Simulation summary

ordered Ta1.5Nb1.5Ir (space group R32) was studied in PBEsol+DMFT, where its largest lasting moment of a d shell in the paramagnet equals 0.026 μB, its largest instantaneous moment of a d shell equals 1.712 μB and its mass enhancement of the quasiparticles equals 1.046.
Fe3Si (space group Fm-3m) was studied in PBEsol+DMFT, where its largest lasting moment of a d shell in the paramagnet equals 2.359 μB and its largest instantaneous moment of a d shell equals 2.619 μB.